DFT results

Q: What does r2SCAN+rVV10+SOC give for the (010) Ta₂ZrC₃ surface (#15) (film thickness 14.3 Å) (remark: doubtful: it includes the strain energy of another functional's geometry)?
A: The surface energy is 3.57 J/m².

Q: What does HSE06 give for the (100) GaPd₂SrSi surface (#129) (film thickness 4.3 Å) (remark: doubtful: it includes the strain energy of another functional's geometry)?
A: The surface energy is 0.89 J/m².

Q: What does PBEsol give for the (110) surface of MgSc3In2 (P4/mmm) (7.5 Å film)?
A: The surface energy is 1.20 J/m².

Q: What does HSE06 give for the (100) AlZn₂NO₂ surface (#36) (film thickness 14.2 Å)?
A: The surface energy is 0.84 J/m².

Task: estimate the PBEsol result for the (100) Ir₂Ti₂Ca surface (#139) (film thickness 6.3 Å).
Answer: surface energy 1.81 J/m²

Task: estimate the LDA result for the (100) Rh₂CaGe₂ surface (#139) (film thickness 8.2 Å) (remark: doubtful: it includes the strain energy of another functional's geometry).
Answer: surface energy 1.69 J/m²

Q: What does HSE06 give for the (100) NbFeGe₂ surface (#129) (film thickness 5.4 Å) (remark: doubtful: it includes the strain energy of another functional's geometry)?
A: The surface energy is 2.14 J/m².

Q: What does EAM (force field) give for the (010) MoW₄Ta₂ surface (#8) (film thickness 11.2 Å)?
A: The surface energy is 2.36 J/m².